Calculated properties

Task: estimate the DFT (r2SCAN) result for D03 AlCu₃ (+1% uniaxial deformation along [001]).
Answer: softest optical mode frequency at q = 0 (negative if unstable) 162.2 1/cm

Task: estimate the DFT-PBEsol result for Lu₃Ca (P6̄m2) (remark: doubtful).
Answer: room-temperature resistivity 155.4 μΩ cm